{"formula": "Ag3Cs8(01-15)", "sg": "P-3m1", "xc": "r2SCAN meta-GGA", "remark": "perhaps lowered by a distortion", "surface energy [J/m²]": 0.12}
{"formula": "Mo4TaN3(10-10)", "sg": "P-6m2", "xc": "r2SCAN meta-GGA", "surface energy [J/m²]": 2.86}
{"formula": "Hf5Ga2Sc2O16(40-1)", "sg": "C2/m", "xc": "r2SCAN meta-GGA", "surface energy [J/m²]": 1.17}
{"formula": "Al2Ge7Se(118)", "sg": "I-4m2", "xc": "r2SCAN+rVV10", "surface energy [J/m²]": 1.07}
{"formula": "CuNi2Ba2(0001)", "sg": "R-3m", "case": "spin-restricted", "xc": "r2SCAN meta-GGA", "surface energy [J/m²]": 0.25}
{"formula": "SnSb2Te4(21-30)", "sg": "P6_3mc", "xc": "r2SCAN+rVV10", "surface energy [J/m²]": 0.43}
{"formula": "Th4TiGe4MoN14", "sg": "Cm", "case": "(010) surface", "xc": "r2SCAN meta-GGA", "remark": "perhaps lowered by a distortion", "surface energy [J/m²]": 2.28}
{"formula": "AuBSe2(011)", "sg": "Pna2_1", "xc": "r2SCAN meta-GGA", "surface energy [J/m²]": 0.11}
{"formula": "2H-tantalum disulfide(0001)", "xc": "r2SCAN+rVV10", "surface energy [J/m²]": 0.19}
{"formula": "Sc7Se6S", "sg": "R-3", "case": "(12-32) surface", "xc": "r2SCAN meta-GGA", "surface energy [J/m²]": 0.55}
{"formula": "GeAs", "sg": "Pnnm", "case": "(100) surface", "xc": "r2SCAN meta-GGA", "surface energy [J/m²]": 0.25}
{"formula": "lanthanum disilicide (LaSi2)", "sg": "P6/mmm", "case": "(11-22) slab", "xc": "r2SCAN meta-GGA", "surface energy [J/m²]": 0.75}
{"formula": "Ta3N(0001)", "sg": "R-3c", "xc": "r2SCAN meta-GGA", "surface energy [J/m²]": 2.81}
{"formula": "AlPd2Sr2(001)", "sg": "Immm", "xc": "r2SCAN meta-GGA", "surface energy [J/m²]": 0.62}
{"formula": "Ag2BaSe2(210)", "sg": "Pnma", "xc": "r2SCAN+rVV10", "surface energy [J/m²]": 0.64}
{"formula": "La4Si3(310)", "sg": "I-43d", "xc": "r2SCAN meta-GGA", "surface energy [J/m²]": 1.04}